barium yttrium tantalate [I4/m, No. 87], (100) surface, 8.9 Å thick layer by DFT (PBEsol) → electron affinity χ 2.18 eV
PbAl₂ZrO₆ [P3̄m1, No. 164], (101̄0) surface, 11.9 Å thick layer by HSEsol → electron affinity χ 2.58 eV
MgSn₂Sb₂ [Cmc2₁, No. 36], (100) surface, 4.7 Å thick layer by DFT-LDA → electron affinity χ 4.06 eV
Ag₂CdP₂S₆, sheet by DFT-LDA → electron affinity χ 4.52 eV
cadmium cyanamide [R3̄m, No. 166], (101̄0) surface, 6.1 Å thick layer by DFT (PBEsol) → electron affinity χ 4.70 eV
Ag₂GeS₃ [Imm2, No. 44], (100) surface, 3.8 Å thick layer by WC → electron affinity χ 3.68 eV
CsAsH [C2/m, No. 12], (010) surface, 5.6 Å thick layer by DFT (r2SCAN) → electron affinity χ 0.61 eV
α-vanadium pentoxide [Pmmn, No. 59], (100) surface, 3.5 Å thick layer by DFT-LDA → electron affinity χ 5.49 eV; vs observed: V2O5 (Pmmn): electron affinity = 6.46 eV
SrCrMn2F8 [Cmmm], (100) surface, 7.0 Å film by hybrid DFT (HSE06) (remark: not the ground state) → electron affinity χ 2.83 eV
ordered Ga₀.₄Al₀.₆N [C2/m, No. 12], (010) surface, 8.2 Å thick layer by DFT (r2SCAN) → electron affinity χ 2.32 eV
ordered Mg₀.₂₅Hg₀.₅Zn₀.₂₅S [R3m, No. 160], (112̄0) surface, 4.0 Å thick layer by HISS → electron affinity χ 3.16 eV
Fr₄RbBr₅ [Immm, No. 71], (100) surface, 10.2 Å thick layer by hybrid DFT (HSE06) → electron affinity χ 1.47 eV
AgAsO₃ [R3̄, No. 148], (101̄1) surface, 12.4 Å thick layer by DFT-LDA → electron affinity χ 5.91 eV
silver cadmium iodide [I4̄2m, No. 121], (101) surface, 17.0 Å thick layer by DFT (PBEsol) → electron affinity χ 3.95 eV
ordered HfS₁.₅Se₀.₅, tellurium dopant on a selenium site in a sheet, 1 of 6 replaced by hybrid DFT (HSE06) → electron affinity χ 5.00 eV
strontium yttrium tantalate [P2₁/c, No. 14], (010) surface, 11.7 Å thick layer by DFT-LDA → electron affinity χ 2.13 eV
Pt4S2Se3Te3, sheet by r²SCAN+D3(BJ)-ATM (remark: doubtful) → electron affinity χ 4.13 eV
YAuO [P4/nmm, No. 129], (100) surface, 3.8 Å thick layer by SG4 → electron affinity χ 3.36 eV
copper sulfate, neutral vacant oxygen site (2-fold site) in a sheet, simulation box of 24 atoms by HSEsol (remark: doubtful) → electron affinity χ 6.11 eV
Mg2Cd3Se3Te2 [R3m], (11-20) surface, 4.4 Å film by HISS → electron affinity χ 3.19 eV
zirconium disulfide, selenium dopant on a sulfur site in a sheet, dopant: Se, 5.56% by optB86b-vdW → electron affinity χ 5.35 eV
scheelite-type UGeO₄, (001) surface, 8.2 Å thick layer by PBEsol+SOC → electron affinity χ 4.22 eV
LiAuH2 [R-3m], (11-20) surface, 11.0 Å film by DFT (r2SCAN) → electron affinity χ 3.66 eV
tristrontium dibismuthide [P3̄m1, No. 164], (112̄0) surface, 5.6 Å thick layer by hybrid DFT (HSE06) → electron affinity χ 2.71 eV
Ga₂Se₅ [C2/m, No. 12], sheet, layer number N = 1 by DFT-LDA → electron affinity χ 4.12 eV
ScSH [P-6m2], (11-20) surface, 3.5 Å film by HSE03 → electron affinity χ 5.44 eV
ordered Si₀.₅Ge₀.₅ [Pnnm, No. 58], (001) surface, d_slab = 7.9 Å, hydrogen termination by DFT (r2SCAN) → electron affinity χ 3.27 eV
InSbSnS [R3m, No. 160], (112̄0) surface, 9.5 Å thick layer by DFT (PBEsol) → electron affinity χ 3.94 eV
K₂CuNbSe₄ [Fddd, No. 70], (010) surface, 16.7 Å thick layer by DFT-LDA → electron affinity χ 3.66 eV
In₄Ga₂Te₃Se₃ [Cm, No. 8], sheet, 2-layer by r²SCAN+D3(BJ) (remark: doubtful) → electron affinity χ 4.04 eV
ordered In₀.₆Al₀.₄P [Cm, No. 8], (010) surface, 6.1 Å thick layer by hybrid DFT (HSE06) → electron affinity χ 4.57 eV
silicon [P2₁/m, No. 11], (010) surface, d_slab = 9.6 Å, hydrogen termination by HLE16 → electron affinity χ 4.05 eV